When the V_O (q = 0) defect (next to 1 Hf, 1 Ti and 1 Zr) in ordered Hf0.25Ti0.25Zr0.5O2 in C222, No. 21 (36-atom cell, from the pure elements) is calculated with r2SCAN, the E_f is 6.30 eV.
We ran r2SCAN on W2FeB2 in Immm and found that its DOS within ~0.4 eV of EF is 0.547 states/eV per atom.